Computed values

With r2SCAN, we obtain for Al on Si's site next to interstitial H in ZrSiO4 [I41/amd] (charge 0) (remark: such values missed their lab check, which had only other elements) a Zr 3d EB(defective) − EB(pristine) in the initial-state picture for an atom 2.7 Å from the defect centre of 0.02 eV, a Zr 3d EB(defective) − EB(pristine) in the initial-state picture for an atom 3.1 Å from the defect centre of 0.12 eV, a Zr 3d EB(defective) − EB(pristine) in the initial-state picture for an atom 3.6 Å from the defect centre of -0.21 eV, a Zr 3d EB(defective) − EB(pristine) in the initial-state picture for an atom 3.8 Å from the defect centre of 0.06 eV and a Zr 3d EB(defective) − EB(pristine) in the initial-state picture for an atom 4.4 Å from the defect centre of -0.25 eV.
With r2SCAN, we obtain for the Mg-Si pair (MgZr–SiZr) in monoclinic zirconium oxide [P2_1/c, No. 14] (charge state -2) (remark: such values missed their lab check, which had only other elements) a Zr 3d EB(defective) − EB(pristine) in the initial-state picture for an atom 3.2 Å from the defect centre of -0.23 eV, a Zr 3d EB(defective) − EB(pristine) in the initial-state picture for an atom 3.8 Å from the defect centre of -0.61 eV and a Zr 3d EB(defective) − EB(pristine) in the initial-state picture for an atom 4.3 Å from the defect centre of -0.45 eV.